Simulation summary

| compound | space group | method | D(E) averaged from about 0.2 eV below to about 0.2 eV above E_F [states/eV per atom] | ⟨v_F⟩ [10⁵ m/s] |
|---|---|---|---|---|
| intermetallic TaW | Cmmm | rSCAN | 0.741 | 6.445 |